DFT results

r2SCAN+D3(BJ)-ATM gives MgB2C2 in Pnnm (+1.8% shear strain between [010] and [001]) (remark: without LO-TO splitting) a top optical phonon of 1171 cm-1. r2SCAN+D3(BJ) predicts that ScK2RbCl6 in R-3, rhombohedral (ε = +1.5% along [11-20], all other strain components zero) (remark: without LO-TO splitting) has a top optical phonon of 286 cm-1. SevenNet-l3i5 (machine-learned potential) predicts that Co2GaV in P4/mmm, tetragonal (remark: without LO-TO splitting) has a top optical phonon of 261 cm-1. DFT-PBEsol predicts that InAl3As4 in P-43m (-0.8% uniaxial strain along [001]) (remark: without LO-TO splitting) has a top optical phonon of 362 cm-1. HSEsol predicts that indium(I) selenide (In2Se) in P-3m1, trigonal (-0.5% equibiaxial strain in (11-20)) (remark: without LO-TO splitting) has a top optical phonon of 131 cm-1. DFT-PBEsol gives Zn4Mg3Te7 in R3m, rhombohedral (remark: without LO-TO splitting) a top optical phonon of 292 cm-1. DFT-PBEsol gives Zn5Mg2STe6 in R3m, rhombohedral (remark: without LO-TO splitting) a top optical phonon of 366 cm-1. DFT-HSE06 gives manganese metasilicate (MnSiO3) in R-3, rhombohedral (+1.6% equibiaxial strain in (0001), other strain components zero) (remark: without LO-TO splitting) a top optical phonon of 779 cm-1. DFT-PBEsol predicts that CsClF in I4/mmm, tetragonal (remark: without LO-TO splitting) has a top optical phonon of 410 cm-1. DFT-r2SCAN gives GaAlIn2P3As in Cm, monoclinic (-1% equibiaxial strain in (010)) (remark: without LO-TO splitting) a top optical phonon of 407 cm-1. DFT-HSE06 gives In2KCsO2 in Cm, monoclinic (shear strain of +2.4% between the [001] and [010] directions) (remark: without LO-TO splitting) a top optical phonon of 397 cm-1. DFT-PBEsol gives HgBeS2 in R3m, rhombohedral (remark: without LO-TO splitting) a top optical phonon of 588 cm-1.